Calculated properties

Formula  Symmetry  System  Theory  Remark  Result
bare Cu2O(111)  -  ordered monolayer of the carboxylic acid C7H5F9O2 (R-COOH → RCOO* + H*, R = 1H,1H,2H,2H-perfluorohexyl, H* on a surface anion), 3.23 molecules per nm², 1 per cell  rev-vdW-DF2  this kind of calculation missed its lab check; such changes were mostly too negative; a non-stoichiometric surface may be more stable; protons moved, so the layer isn't quite the equation's product; includes a rearrangement of the surface  vacuum level shift ΔE$_{vac}$ on coating, excluding band bending 0.24 eV
gas-phase reaction ZrF$_{4}$ + HCl → ZrClF$_{3}$ + HF  -  -  ωB97M-V//ωB97X-D3(BJ)  -  κ$_{Eckart}$ (highest TS, 100 °C) 1; κ$_{Eckart}$ (highest TS, 200 °C) 1; κ$_{Eckart}$ (highest TS, 300 °C) 1; κ$_{Eckart}$ (highest TS, 400 °C) 1
alpha-quartz SiO$_{2}$  P3$_{2}$21, #154  Mg-N pair (MgSi–NO), charge 0, spin 1/2, about C1 symmetry, nucleus: O with 1 N at 1.34 Å and 1 Si at 1.71 Å, 1.34 Å from the atom with the most spin  r2SCAN on HSE06 geometries  in a test radical the isotropic part was over 25% off the all-electron value  ¹⁷O isotropic hyperfine coupling constant -41.8 MHz; ¹⁷O axial hyperfine parameter b with A∥ = a + 2b -37.6 MHz
bare GaAs(110)  -  C atom (in C2H5Zn; bonded to 3 H and C) of reacted ZnEt2 (split into C2H5Zn (on As) and C2H5 (on Ga)), coverage 0.74 per nm²  HSE06 ΔSCF on r2SCAN+rVV10 geometries  not checked against measurements; other products may be lower  core-level C 1s binding-energy shift (relative to C bonded to 3 H and C in gaseous ZnEt2) -1.07 eV
gas-phase dissociative electron attachment e⁻ + Ag(CNMe) → Ag⁻ + CNMe  -  CNMe: methyl isocyanide  PBE0-D3(BJ)//ωB97X-D3(BJ)  not checked against measurements  thermodynamic threshold energy at 0 K -0.81 eV
isolated neutral Ne–Au diatomic system  -  lowest electronic state found, relative to the separate atoms  scalar-relativistic MP2  not checked against measurements  interaction energy ΔE$_{int}$ at 1.3 Å 23.70 eV; interaction energy ΔE$_{int}$ at 1.4 Å 15.03 eV; interaction energy ΔE$_{int}$ at 1.5 Å 9.622 eV; interaction energy ΔE$_{int}$ at 1.6 Å 6.250 eV; interaction energy ΔE$_{int}$ at 1.8 Å 2.817 eV; interaction energy ΔE$_{int}$ at 2 Å 1.378 eV
clean TiN(100) surface  -  isopropoxodimethylaluminium adsorbed, 1.16 nm² cell  optB88-vdW//r2SCAN+rVV10  not checked against measurements  energy change on adsorption of the intact molecule (negative if bound) -2.65 eV
threefold-coordinated Si atom bonded to two Ge and one O close to the interface between a HfO$_{2}$/SiO$_{2}$ bilayer and Si$_{0.75}$Ge$_{0.25}$(001) epitaxially strained to Si  -  0.4 Å into the Si0.75Ge0.25 from interface 4, the lower (001) face of Si0.75Ge0.25 against SiO2, total charge 0, reaction: Si-H + H′2 → Si-H′ + HH′  r2SCAN + harmonic transition-state theory  one path at one site in one model; only H's modes are counted; no tunnelling; the same calculation in HSE06 missed its lab check  k$_{r}$,H/k$_{r}$,D at 125 °C 2.2; k$_{r}$,H/k$_{r}$,D at 400 °C 2.1
fluorinated bixbyite Y$_{2}$O$_{3}$(111) slab with 9.3 F atoms per nm² of surface  -  surface Y atom (bonded to 3 O and 3 F; 1.0 Å below the surface's top heavy atom; one of 2 alike)  HSE06 ΔSCF on r2SCAN+rVV10 geometries  its lab check passed, but had no case like this; one of several forms of this termination; its calibration, in a metal, may not carry over; less sure for a transition metal in a compound  Y 3d5/2 binding energy (referenced to the vacuum level, calibrated to one measured line) 162.52 eV
overlayer of CO on Si-terminated HfSi(210) (b < c < a setting)  -  1.07 nm² cell  rev-vdW-DF2  -  Φ(θ = 0.9 nm⁻²) 4.67 eV; average Bader charge per adsorbate at a coverage of 0.9 nm⁻² -0.93 e; Φ(θ = 3.7 nm⁻²) 5.26 eV; average Bader charge per adsorbate at a coverage of 3.7 nm⁻² -0.92 e; Φ(θ = 5.6 nm⁻²) 5.34 eV; average Bader charge per adsorbate at a coverage of 5.6 nm⁻² -0.32 e
single Cu adatom on monolayer WSe$_{2}$  -  -  transition-state theory on rev-vdW-DF2 with r2SCAN+rVV10's prefactor  the same calculation in r2SCAN+rVV10 missed its lab check on barriers; only a scale, as the barrier is under 3 kT  jump rate per path along the easiest diffusion direction at 400 °C 4.8e+11 s⁻¹
reaction TaH$_{2}$Cl(g) + e⁻ → TaH$_{2}$⁺(g) + Cl⁻(g) + e⁻  -  -  r2SCAN-D4//ωB97X-D3(BJ)  not checked against measurements  thermodynamic threshold energy at 0 K 9.18 eV
a shorted capacitor of tetragonal (P4mm) PbZr0.5Ti0.5O3 (001) between Cu(001) electrodes  -  17 cation planes thick, ending in (Zr,Ti)O2, ordered alloy, fcc Cu strained to fit the film, abrupt single-domain model  HSE06 band edges on the r2SCAN+rVV10 line-up  this method missed its lab check  Φ$_{n}$ (P pointing away from the interface) 1.67 eV; electron Schottky barrier height with polarization pointing toward the interface 0.59 eV; Schottky barrier for holes Φ$_{Bp}$ (P away from the contact) 1.87 eV; p-type Schottky barrier with polarisation pointing towards the interface 2.95 eV
D88 Zr$_{5}$Si$_{3}$  -  r2SCAN structure  PBEsol + Boltzmann transport with a constant mean free path  not checked against measurements  transverse orbital magnetoresistance Δρ/ρ at Bλ = 100 T nm (averaged over three axes) 1.6 %; transverse orbital magnetoresistance Δρ/ρ at Bλ = 1000 T nm (averaged over three axes) 35 %; orbital magnetoresistance with field parallel to current (average of three axes, B times mean free path = 100 T nm) 0.60 %; orbital magnetoresistance with field parallel to current (average of three axes, B times mean free path = 1000 T nm) 9.6 %
near-interfacial oxygen vacancy in the Al$_{2}$O$_{3}$/Al$_{0.25}$Ga$_{0.75}$N(0001) system  -  1.7 Å into the amorphous Al2O3 from interface 2, the N face, (000-1), of Al0.25Ga0.75N against Al2O3, at a site bonded to 3 Al  TASK  one site in one model; a metastable level in HSE06; the defect moves or rebonds away from this site; the same calculation in HSE06 missed its lab check  energy of the +1/0 transition level relative to the valence-band edge of Al$_{0.25}$Ga$_{0.75}$N 1.29 eV
hydrogenated amorphous silicon-carbon alloy (a-SiC:H) with 42 at.% H (model composition Si$_{40}$C$_{44}$H$_{60}$)  -  reaction Si-CH3 + HCl → Si-Cl + CH4 of one molecule with one Si-CH3 bond, at one 1.89 Å bond picked as typical, with the attacked Si bonded to 3 C and 1 Si, and the leaving C to 3 H and 1 Si at angles of 107°, 107° and 119° to the bond  transition-state theory on r2SCAN+rVV10  not checked against measurements; the glass is a bond-switching model; may be several orders of magnitude too high; the highest of 2 saddles; no tunnelling or back reaction  log10 of the rate constant in s⁻¹ from the pre-reaction complex at 25 °C -24.7; common logarithm of the rate per bond in s⁻¹ at sorption equilibrium with 1 bar of gas at 25 °C -24.7